{"compound": "Rh3Ga5", "space_group": "P-1", "system": "Hg substituting for Ga (site 2 of 5), 1 in 20", "method": "DFT (r2SCAN)", "electronic density of states near the Fermi level (within about 0.4 eV) [states/eV per atom]": 0.262}
{"compound": "Sc4TaP4N", "space_group": "Immm", "method": "DFT (r2SCAN)", "heat of formation [eV atom⁻¹]": -1.43}